Computed values

[HSE06] CdMgSn2O6 in R3, +2.4% (11-20) biaxial strain, out-of-plane dimension fixed (remark: doubtful: it includes the strain energy of another functional's geometry): E_strained − E_unstrained = 32.68 meV atom⁻¹
[rigid-ion Morse (force field)] MgZnO2 in Pmc21, -0.8% uniaxial strain along [100]: E_strained − E_unstrained = 0.223 meV atom⁻¹, uniaxial stress σ (positive in tension) = -0.753 GPa
[MACE-MPA-0+D3(BJ) (machine-learned potential)] B3P2As in I-4m2, +1% axial strain in the [100] direction: E_strained − E_unstrained = 0.920 meV atom⁻¹, uniaxial stress σ (positive in tension) = 2.426 GPa
[r²SCAN+D3(BJ)] GeSnS3Se in P3m1, (0001) biaxial strain, ε = -4.5%: E_strained − E_unstrained = 52.87 meV atom⁻¹, mean in-plane stress (negative in compression) = -9.110 GPa